| crystal | system | method | remark | change from the bulk in the spacing between cation layers 1 and 2 (counted from the surface, mean of both faces) [%] | change from the bulk in the spacing between cation layers 2 and 3 (counted from the surface, mean of both faces) [%] | change from the bulk in the spacing between cation layers 3 and 4 (counted from the surface, mean of both faces) [%] | change from the bulk in the spacing between cation layers 4 and 5 (counted from the surface, mean of both faces) [%] |
|---|---|---|---|---|---|---|---|
| freestanding anatase (I41/amd) TiO2 (100) slab with 8 cation layers | 2×1 surface cell, 72 Å², top and bottom faces each with 2 substitutions of 2 Cl for one O | r2SCAN+rVV10 | not checked against measurements | 1.6 | 0.8 | 0.8 | 0.2 |